{"compound": "RbBeI3", "space_group": "No. 12", "system": "neutral V_I (3-fold site), relative to the pure elements, supercell of 30 atoms", "method": "PBEsol", "defect formation energy [eV]": 3.02}
{"compound": "Sc4Ag2ZnAl", "space_group": "No. 166", "system": "neutral V_Al, relative to the pure elements, supercell of 32 atoms", "method": "PBEsol", "defect formation energy [eV]": 1.88}
{"compound": "Ta3Nb2C2N3", "space_group": "No. 156", "system": "neutral V_N (next to 6 Ta), relative to the pure elements, supercell of 40 atoms", "method": "PBEsol", "defect formation energy [eV]": 3.72}
{"compound": "Hf4O", "space_group": "R-3", "system": "neutral Hf vacancy (13-fold site), 30-atom cell, O-rich", "method": "TM", "remark": "doubtful: it includes the strain energy of another functional's geometry", "defect formation energy [eV]": 2.01}
{"compound": "Fr2RbGaF6", "space_group": "No. 225", "system": "neutral V_F, relative to the pure elements, supercell of 30 atoms", "method": "r2SCAN", "defect formation energy [eV]": 6.05}
{"compound": "Pt4Pd3Al", "space_group": "I4/mmm", "system": "neutral Pd vacancy (next to 4 Al and 8 Pt), 32-atom cell, from the pure elements", "method": "PET-OMat-S (machine-learned potential)", "defect formation energy [eV]": 0.91}
{"compound": "Co3Ni5", "space_group": "P2/m", "system": "neutral Ni vacancy (site 3 of 3), 32-atom cell, Ni-rich", "method": "PET-OMat-S (machine-learned potential)", "defect formation energy [eV]": 1.67}
{"compound": "In2NP", "space_group": "No. 8", "system": "neutral V_In (site 1 of 6), relative to the pure elements, supercell of 36 atoms", "method": "PBEsol", "defect formation energy [eV]": 3.01}
{"compound": "ordered Na0.5Li0.5HS", "space_group": "No. 5", "system": "neutral Na_Li, relative to the pure elements, supercell of 24 atoms", "method": "r2SCAN+D4", "remark": "doubtful: it includes the strain energy of another functional's geometry", "defect formation energy [eV]": 0.40}
{"compound": "Ag4CuAl3", "space_group": "No. 10", "system": "neutral V_Ag (next to 4 Ag, 4 Al and 4 Cu), relative to the pure elements, supercell of 32 atoms", "method": "HSE06", "remark": "doubtful: it includes the strain energy of another functional's geometry", "defect formation energy [eV]": 0.76}
{"compound": "TiNbW2Al12", "space_group": "No. 47", "system": "neutral V_Al (site 1 of 6), relative to the pure elements, supercell of 32 atoms", "method": "optB88-vdW", "remark": "doubtful: it includes the strain energy of another functional's geometry", "defect formation energy [eV]": 0.57}
{"compound": "Ru3IrCu2Al6", "space_group": "No. 99", "system": "neutral V_Al (site 5 of 6), relative to the pure elements, supercell of 48 atoms", "method": "r2SCAN", "defect formation energy [eV]": 1.41}